First-principles data

rev-vdW-DF2 gives Ti(CH2)(CH3)* on Si/Ti-terminated Ti5Si3(0001) (remark: the program warned about an electronic state; some starts fell apart, so it may be short-lived) a shortest bond from adsorbate Ti to surface Ti of 2.54 angstrom, a minimum adsorbate–surface Ti–Si distance of 2.55 angstrom, a minimum adsorbate–surface C–Si distance of 1.96 angstrom, a minimum adsorbate–surface C–Ti distance of 2.21 angstrom, a minimum adsorbate–surface H–Ti distance of 1.98 angstrom and a maximum Ti–C bond distance in the adsorbate of 2.33 angstrom.